Relaxed structures from a DFT study of Zn on Ga's site in Ga3AlP4 (P-43m)

They can include metastable forms and reference structures, such as a clean host or a free molecule. Learned potentials proposed many of the starting structures, and made any amorphous part.

A periodic cell (Al6Ga17P24Zn, charge -1), relaxed in r2SCAN:
48
Lattice="-5.4595 -5.4595 5.4595 -5.4595 5.4595 5.4595 -5.4595 0 -10.9189" pbc="T T T"
Ga -8.175 0.001 -8.163
P -9.556 -1.369 -6.816
P -6.814 1.367 -6.832
Al -5.482 0.006 -5.467
Ga -8.175 2.704 -5.474
Ga -8.198 -2.755 -5.446
P -9.559 -4.092 -4.087
P -12.278 -1.364 -4.093
P -6.824 -1.37 -4.09
P -9.551 1.364 -4.095
P -4.091 1.362 -4.099
P -12.277 4.096 -4.096
Zn -10.915 -2.723 -2.732
Ga -5.464 -2.73 -2.726
Ga -8.199 -0.012 -2.714
Ga -2.73 0.001 -2.729
Ga -10.916 2.721 -2.73
P -6.832 -4.094 -1.366
P -9.556 -1.363 -1.365
P -4.098 -1.362 -1.359
P -12.281 1.364 -1.365
P -6.817 1.368 -1.366
P -9.555 4.096 -1.363
Ga -8.201 -2.706 -0.01
Al -16.351 0.007 0.008
Al -10.902 -0.009 -0.011
Al -5.455 0.01 0.01
Ga -8.19 2.73 -0.003
P -12.278 -1.371 1.359
P -6.818 -1.364 1.369
P -9.556 1.369 1.368
P -4.08 1.366 1.367
P -6.82 4.098 1.362
Ga -10.916 -2.73 2.722
Ga -5.458 -2.729 2.738
Ga -13.658 0.001 2.704
Ga -8.186 0.005 2.729
Ga -5.451 2.729 2.725
P -6.823 -4.098 4.098
P -9.556 -1.362 4.09
P -6.818 1.37 4.093
P -4.091 4.09 4.09
Ga -8.173 -2.706 5.468
Al -10.92 0.008 5.453
Al -5.473 -0.009 5.473
Ga -8.185 2.73 5.464
P -9.558 1.368 6.825
Ga -8.175 -0.011 8.172

A periodic cell (Al6Ga17P24Zn, charge +1), relaxed in r2SCAN with forces of up to 0.15 eV/Å left:
48
Lattice="-5.4595 -5.4595 5.4595 -5.4595 5.4595 5.4595 -5.4595 0 -10.9189" pbc="T T T"
P -9.575 4.084 -6.771
P -6.923 1.327 -6.727
Ga -8.259 -2.617 -5.493
Al -10.803 -0.061 -5.527
Al -5.542 0.001 -5.409
Ga -8.245 2.696 -5.384
P -10.082 -3.572 -4.301
P -11.765 -1.883 -4.344
P -4.14 1.367 -4.106
P -6.86 -1.387 -4.045
P -9.596 1.334 -4.045
Ga -2.792 -0.057 -2.818
Ga -5.468 -2.729 -2.704
Ga -8.2 0.001 -2.689
Ga -10.959 2.735 -2.748
Ga -13.779 0.138 -2.515
Zn -10.961 -2.678 -2.246
P -4.097 -1.374 -1.362
P -6.822 1.372 -1.366
P -6.815 -4.064 -1.295
P -12.277 1.404 -1.29
P -9.635 4.081 -1.319
P -9.502 -1.286 -1.23
Al -5.441 0.019 -0.006
Ga -8.189 2.7 0.005
Ga -8.194 -2.702 0.073
Al -10.898 0.038 0.075
P -4.066 1.405 1.322
P -6.824 4.063 1.344
P -6.783 -1.351 1.368
P -12.314 -1.347 1.379
P -9.545 1.388 1.422
Ga -2.69 0.059 2.647
Ga -5.437 -2.738 2.697
Ga -8.148 0.006 2.734
Ga -5.451 2.716 2.716
Ga -10.906 -2.722 2.764
Ga -13.514 -0.158 2.986
P -6.87 -4.161 3.911
P -4.028 -1.32 3.933
P -9.5 -1.362 4.094
P -6.778 1.336 4.115
Ga -8.125 -2.818 5.35
Al -5.557 -5.386 5.387
Ga -8.142 2.738 5.429
Al -10.891 -0.046 5.469
P -9.495 1.338 6.784
P -6.803 4.116 6.788

A periodic cell (Al12Ga35P48Zn, charge -1), relaxed in r2SCAN:
96
Lattice="5.4595 10.9189 5.4595 5.4595 5.4595 -10.9189 -5.4595 10.9189 -5.4595" pbc="T T T"
P 1.361 17.745 -15.014
Ga 2.73 10.921 -13.643
Ga 0 13.655 -13.648
P 1.363 15.024 -12.287
P 4.089 17.742 -12.283
Ga 2.745 8.213 -10.903
Al 0.004 10.916 -10.919
Al 5.437 10.899 -10.906
Ga 2.722 13.648 -10.926
Al -0.027 16.384 -10.931
Al 5.452 16.376 -10.924
Ga 2.716 19.131 -10.934
Al 5.457 21.836 -10.917
P 1.361 12.287 -9.557
P 4.091 15.012 -9.555
P 1.36 17.743 -9.567
P 6.817 17.738 -9.555
P 4.095 20.472 -9.551
P 4.101 9.549 -9.545
P -1.367 15.01 -9.548
Ga 2.74 5.47 -8.162
Ga 0.008 8.184 -8.189
Zn 5.459 8.18 -8.189
Ga -2.724 10.92 -8.186
Ga 2.74 10.905 -8.212
Ga 8.177 10.906 -8.166
Ga -0.002 13.641 -8.194
Ga 5.458 13.639 -8.19
Ga 2.723 16.382 -8.195
Ga 8.194 16.382 -8.183
Ga 5.459 19.111 -8.188
Ga 2.73 21.841 -8.191
P 4.098 6.824 -6.824
P 1.372 9.551 -6.826
P 6.817 9.55 -6.833
P -1.353 12.281 -6.825
P 4.096 12.275 -6.823
P 1.363 15.011 -6.829
P 6.824 15.012 -6.827
P 4.099 17.737 -6.825
P 9.557 17.74 -6.812
P 1.364 20.471 -6.827
P 6.821 20.471 -6.828
P 4.098 23.202 -6.822
Ga 2.729 2.73 -5.457
Al 0.001 5.455 -5.452
Ga -2.728 8.19 -5.458
Ga 2.74 8.16 -5.471
Al 0.004 10.906 -5.465
Al 5.481 10.901 -5.471
Ga 2.732 13.641 -5.464
Ga 8.196 13.651 -5.453
Al -0.005 16.366 -5.459
Al 5.467 16.376 -5.454
Ga 2.732 19.103 -5.462
Al -5.431 10.925 -5.446
Ga -2.74 13.62 -5.448
P 1.358 6.824 -4.089
P -1.358 9.55 -4.094
P 4.092 9.552 -4.102
P 1.361 12.282 -4.098
P 6.818 12.287 -4.096
P -1.373 15.012 -4.096
P 4.093 15.011 -4.095
P 9.554 15.024 -4.093
P 1.36 17.74 -4.103
P 6.83 17.741 -4.097
P 4.095 20.47 -4.096
Ga -2.74 10.93 -2.755
Ga -0.002 2.725 -2.72
Ga 2.723 5.453 -2.727
Ga -0.004 8.182 -2.73
Ga 5.458 8.184 -2.738
Ga 2.73 10.912 -2.733
Ga -0.009 13.644 -2.731
Ga 5.46 13.645 -2.726
Ga 2.729 16.379 -2.731
Ga 0.003 19.105 -2.728
P 1.364 4.091 -1.359
P -1.362 6.826 -1.362
P 4.097 6.821 -1.363
P 1.362 9.552 -1.366
P 4.093 12.28 -1.363
P 1.363 15.013 -1.367
P 6.815 15.01 -1.363
P -1.36 17.746 -1.365
P 4.097 17.74 -1.362
P 1.367 20.469 -1.374
Ga 2.725 8.182 0.002
Al 5.459 10.914 0.001
Ga 2.726 13.644 0.002
P 1.361 6.816 1.362
P 4.093 9.552 1.364
P 6.821 12.281 1.363
P 4.091 15.011 1.367
P 1.362 17.743 1.363

A periodic cell (Al6Ga17P24Zn, charge -1), relaxed in HSE06:
48
Lattice="-5.4595 -5.4595 5.4595 -5.4595 5.4595 5.4595 -5.4595 0 -10.9189" pbc="T T T"
P -6.821 -1.355 -9.551
Ga -8.182 0.001 -8.155
P -9.558 -1.373 -6.808
P -6.817 1.356 -6.821
Al -5.486 -0.001 -5.462
Ga -8.181 2.696 -5.471
Ga -8.193 -2.763 -5.449
P -9.556 -4.102 -4.098
P -12.275 -1.361 -4.101
P -6.831 -1.371 -4.086
P -9.557 1.357 -4.088
Zn -10.916 -2.732 -2.731
Ga -5.471 -2.727 -2.718
Ga -8.198 -0.01 -2.704
Ga -2.726 0.008 -2.73
Ga -10.917 2.726 -2.73
P -6.834 -4.101 -1.361
P -15.002 -1.37 -1.371
P -9.556 -1.361 -1.36
P -4.091 -1.361 -1.361
P -12.275 1.356 -1.371
P -6.81 1.375 -1.367
P -9.555 4.106 -1.367
Ga -8.197 -2.702 -0.01
Al -16.349 -0.001 0.005
Al -10.896 -0.004 -0.008
Al -5.457 0.006 0.004
Ga -8.193 2.733 -0.008
P -12.276 -1.372 1.347
P -9.55 -4.1 1.352
P -6.816 -1.361 1.373
P -9.558 1.379 1.375
P -4.082 1.358 1.361
P -6.822 4.097 1.36
Ga -10.913 -2.727 2.713
Ga -5.461 -2.728 2.745
Ga -13.653 0 2.696
Ga -8.189 0.007 2.731
Ga -5.443 2.734 2.719
P -6.823 -4.099 4.109
P -9.56 -1.362 4.09
P -6.816 1.378 4.084
Ga -8.177 -2.703 5.47
Al -10.919 0.008 5.457
Al -5.478 -0.003 5.467
Ga -8.181 2.733 5.465
P -9.561 1.374 6.827
Ga -8.175 -0.011 8.164

A periodic cell (Al6Ga17P24Zn, net moment 1 μB), relaxed in HSE06 with forces of up to 0.14 eV/Å left:
48
Lattice="-5.4595 -5.4595 5.4595 -5.4595 5.4595 5.4595 -5.4595 0 -10.9189" pbc="T T T"
Ga -8.17 -0.014 -8.167
P -6.815 1.356 -6.823
Ga -8.195 -2.759 -5.46
Al -10.906 0.005 -5.465
Al -5.474 -0.01 -5.465
Ga -8.166 2.7 -5.468
P -9.544 -4.101 -4.099
P -6.826 -1.376 -4.1
P -12.265 -1.328 -4.097
P -9.547 1.371 -4.096
P -4.092 1.353 -4.101
P -12.273 4.097 -4.1
Zn -10.912 -2.773 -2.736
Ga -13.639 -0.004 -2.734
Ga -8.182 -0.003 -2.737
Ga -2.721 -0.007 -2.734
Ga -10.91 2.726 -2.734
P -14.995 -1.374 -1.366
P -4.093 -1.366 -1.37
P -9.552 -1.328 -1.367
P -12.275 1.371 -1.373
P -6.812 1.367 -1.364
P -9.549 4.097 -1.365
Ga -8.203 -2.744 -0.024
Al -16.348 -0.01 0.001
Al -10.918 0.005 -0.002
Al -5.448 -0.002 -0.002
Ga -8.183 2.729 -0.005
P -12.265 -1.375 1.36
P -6.827 -1.363 1.35
P -9.548 1.37 1.365
P -4.079 1.354 1.365
P -6.809 4.093 1.363
Ga -10.901 -2.736 2.727
Ga -5.459 -2.738 2.725
Ga -13.65 -0.016 2.701
Ga -8.18 0.003 2.726
Ga -10.923 2.727 2.727
Ga -5.436 2.727 2.723
P -6.809 -4.105 4.096
P -9.536 -1.362 4.101
P -4.098 -1.375 4.092
P -12.28 1.354 4.085
P -6.811 1.372 4.086
Ga -8.157 -2.739 5.475
Al -10.915 -0.002 5.455
Ga -8.179 2.729 5.455
P -9.551 1.368 6.814

A periodic cell (Al6Ga17P24Zn, charge +1), relaxed in HSE06 with forces of up to 0.18 eV/Å left:
48
Lattice="-5.4595 -5.4595 5.4595 -5.4595 5.4595 5.4595 -5.4595 0 -10.9189" pbc="T T T"
P -9.576 4.073 -6.763
P -6.93 1.313 -6.723
Ga -8.267 -2.614 -5.498
Al -10.807 -0.069 -5.535
Al -5.547 -0.001 -5.402
Ga -8.244 2.686 -5.376
P -11.76 -1.886 -4.351
P -10.095 -3.56 -4.312
P -4.137 1.365 -4.113
P -6.863 -1.398 -4.047
P -9.606 1.323 -4.048
Ga -2.795 -0.064 -2.823
Ga -10.958 2.734 -2.752
Ga -5.465 -2.725 -2.699
Ga -8.193 0.005 -2.694
Ga -13.795 0.151 -2.495
Zn -10.96 -2.685 -2.242
P -4.094 -1.373 -1.351
P -6.809 1.374 -1.372
P -6.816 -4.059 -1.288
P -12.274 1.406 -1.286
P -9.641 4.08 -1.314
P -9.5 -1.272 -1.235
Al -5.443 0.018 -0.003
Ga -8.19 2.69 0
Ga -8.199 -2.689 0.074
Al -10.894 0.042 0.079
P -4.071 1.416 1.308
P -6.827 4.059 1.334
P -6.778 -1.354 1.376
P -12.313 -1.345 1.374
P -9.545 1.39 1.427
Ga -2.691 0.068 2.634
Ga -5.436 -2.741 2.705
Ga -8.151 0.002 2.737
Ga -5.454 2.717 2.711
Ga -10.899 -2.719 2.754
Ga -13.494 -0.177 3.004
P -6.878 -4.168 3.91
P -4.023 -1.312 3.924
P -9.507 -1.359 4.101
P -6.776 1.333 4.114
Ga -8.12 -2.81 5.346
Al -5.552 -5.38 5.383
Ga -8.136 2.736 5.433
Al -10.893 -0.042 5.473
P -9.495 1.337 6.788
P -6.795 4.125 6.783

A periodic cell (Al6Ga17P24Zn, charge -1), relaxed in DD-RSH-CAM:
48
Lattice="-5.4595 -5.4595 5.4595 -5.4595 5.4595 5.4595 -5.4595 0 -10.9189" pbc="T T T"
P -6.818 -1.353 -9.554
Ga -8.182 -0.001 -8.155
P -9.562 -1.37 -6.805
P -6.818 1.347 -6.813
Ga -8.192 -2.762 -5.451
Al -5.486 -0.004 -5.459
Ga -8.182 2.696 -5.47
P -9.556 -4.111 -4.106
P -6.829 -1.37 -4.086
P -9.561 1.354 -4.091
P -4.093 1.355 -4.11
Zn -10.916 -2.731 -2.731
Ga -5.471 -2.727 -2.716
Ga -8.197 -0.008 -2.704
Ga -2.726 0.006 -2.73
Ga -10.917 2.727 -2.73
P -15.004 -1.369 -1.37
P -9.555 -1.352 -1.351
P -4.094 -1.358 -1.357
P -12.272 1.354 -1.368
P -6.806 1.373 -1.364
P -9.557 4.108 -1.364
Ga -8.196 -2.702 -0.007
Al -16.349 -0.004 0.002
Al -10.895 0 -0.005
Al -5.456 0.006 0.004
Ga -8.193 2.733 -0.008
P -12.273 -1.37 1.344
P -6.812 -1.358 1.372
P -9.56 1.378 1.375
P -4.084 1.355 1.357
P -6.82 4.1 1.356
Ga -10.912 -2.727 2.712
Ga -5.462 -2.729 2.747
Ga -13.652 -0.002 2.696
Ga -8.189 0.006 2.731
Ga -5.443 2.733 2.717
P -6.822 -4.103 4.112
P -9.564 -1.359 4.091
P -12.293 1.355 4.102
P -6.814 1.378 4.084
Ga -8.179 -2.703 5.468
Al -10.919 0.008 5.457
Al -5.478 0.001 5.464
Ga -8.182 2.733 5.465
P -6.817 -1.352 6.809
P -9.565 1.372 6.824
Ga -8.176 -0.009 8.164

A periodic cell (Al6Ga17P24Zn, net moment 1 μB), relaxed in DD-RSH-CAM with forces of up to 0.14 eV/Å left:
48
Lattice="-5.4595 -5.4595 5.4595 -5.4595 5.4595 5.4595 -5.4595 0 -10.9189" pbc="T T T"
Ga -8.17 -0.014 -8.166
P -6.814 1.347 -6.814
Ga -8.195 -2.76 -5.462
Al -10.906 0.009 -5.47
Al -5.474 -0.014 -5.462
Ga -8.166 2.699 -5.467
P -9.545 -4.11 -4.109
P -6.825 -1.376 -4.101
P -4.094 1.348 -4.103
P -9.551 1.368 -4.099
P -12.271 4.101 -4.104
Zn -10.911 -2.768 -2.735
Ga -5.465 -2.734 -2.73
Ga -13.64 -0.002 -2.735
Ga -8.181 -0.001 -2.737
Ga -2.721 -0.008 -2.734
Ga -10.91 2.727 -2.734
P -14.996 -1.373 -1.365
P -4.096 -1.363 -1.367
P -9.549 -1.318 -1.354
P -12.271 1.368 -1.37
P -6.808 1.365 -1.361
P -9.551 4.1 -1.363
Ga -8.202 -2.745 -0.021
Al -16.348 -0.014 -0.002
Al -10.917 0.009 0.002
Al -5.448 -0.002 -0.002
Ga -8.182 2.729 -0.006
P -6.823 -1.36 1.349
P -12.261 -1.373 1.358
P -4.081 1.35 1.361
P -9.549 1.37 1.365
P -6.806 4.095 1.36
Ga -10.9 -2.738 2.726
Ga -5.461 -2.739 2.726
Ga -13.65 -0.017 2.7
Ga -8.18 0.002 2.726
Ga -5.435 2.726 2.72
P -6.807 -4.11 4.098
P -9.54 -1.358 4.102
P -4.102 -1.373 4.095
P -12.279 1.35 4.089
P -6.81 1.372 4.086
Ga -8.159 -2.74 5.472
Al -10.915 -0.002 5.455
Ga -8.179 2.728 5.455
P -6.809 -1.318 6.809
P -9.555 1.367 6.811

A periodic cell (Al6Ga17P24Zn, charge +1), relaxed in DD-RSH-CAM with forces of up to 0.13 eV/Å left:
48
Lattice="-5.4595 -5.4595 5.4595 -5.4595 5.4595 5.4595 -5.4595 0 -10.9189" pbc="T T T"
P -9.577 4.076 -6.76
P -6.938 1.299 -6.711
Ga -8.265 -2.623 -5.499
Al -10.804 -0.072 -5.537
Al -5.55 -0.006 -5.398
Ga -8.248 2.685 -5.37
P -11.756 -1.883 -4.352
P -10.099 -3.564 -4.31
P -4.143 1.363 -4.116
P -6.863 -1.401 -4.048
P -9.613 1.316 -4.049
Ga -2.799 -0.067 -2.826
Ga -10.961 2.734 -2.754
Ga -5.466 -2.726 -2.695
Ga -8.189 0.008 -2.696
Ga -13.774 0.126 -2.511
Zn -10.96 -2.683 -2.225
P -6.803 1.376 -1.371
P -6.816 -4.061 -1.283
P -4.097 -1.371 -1.345
P -12.27 1.395 -1.288
P -9.648 4.089 -1.318
P -9.493 -1.255 -1.222
Al -5.443 0.02 -0.003
Ga -8.193 2.695 -0.008
Ga -8.197 -2.689 0.078
Al -10.893 0.048 0.086
P -4.075 1.417 1.304
P -6.824 4.06 1.331
P -6.77 -1.352 1.376
P -12.318 -1.333 1.371
P -9.543 1.394 1.427
Ga -2.693 0.068 2.629
Ga -10.902 -2.711 2.749
Ga -5.431 -2.749 2.702
Ga -8.149 0.002 2.737
Ga -5.455 2.718 2.714
Ga -13.512 -0.157 2.99
P -6.879 -4.171 3.909
P -4.021 -1.314 3.923
P -9.51 -1.353 4.102
P -6.773 1.328 4.12
Ga -8.122 -2.806 5.345
Al -5.551 -5.377 5.379
Ga -8.134 2.736 5.434
Al -10.894 -0.041 5.474
P -9.488 1.325 6.786
P -6.79 4.13 6.778
